First-principles data

GGA-PBEsol run on 1T-vanadium diselenide [P-3m1], at 0.5 gigapascals finished: magnetic moment = 0.23 μB/atom
PET-OMat-S (machine-learned potential) run on CdBe4S2Se3 [I-4m2] finished: elastic modulus C44 = 45.26 GPa, Poisson's ratio (Hill) = 0.262, longitudinal sound velocity v_l (polycrystalline) = 5.561 km/s, polycrystalline transverse sound velocity = 3.157 km/s, Debye characteristic temperature from elastic data = 397.4 K